Simulation summary

We ran PBEsol+SOC on cubic Cu<sub>2</sub>Ti (Fd-3m, no. 227) (remark: doubtful: it includes the strain energy of another functional's geometry) and found that its total energy with respect to the P6/mmm structure is 95.71 meV/atom.
When rhombohedral SnV (R-3m, no. 166) is calculated with hybrid DFT (HSE06) (remark: doubtful: it includes the strain energy of another functional's geometry), the total energy with respect to the P6/mmm structure is 450.0 meV/atom.